Simulation summary

Q: What does r2SCAN+rVV10 give for an isolated slab with 16 metal-atom layers built from bulk ferroelectric Pca21 Hf0.5Zr0.5O2 in the (101) orientation (P ∥ c, alternating Hf/Zr planes, unpassivated) (remark: not checked against measurements; it may have no barrier to the lower form; only metastable)?
A: The mean cation–O bond length for 2-coordinate O on the negatively polarized surface is 1.99 Å, the average partial charge (Bader) of O with cation coordination number 2 at the negative polar surface is -1.24 e, the mean cation–O bond length for 3-coordinate O on the negatively polarized surface is 2.14 Å and the average partial charge (Bader) of O with cation coordination number 3 at the negative polar surface is -1.31 e.